{"compound": "rock-salt yttrium mononitride", "system": "Nᵢ", "method": "r2SCAN with HSE06 band edges", "transition level ε(+1/0) measured from the VBM [eV]": 0.64, "transition level ε(+1/0) measured down from the CBM [eV]": 0.45, "transition level ε(0/-1) measured from the VBM [eV]": 0.87, "transition level ε(0/-1) measured down from the CBM [eV]": 0.23}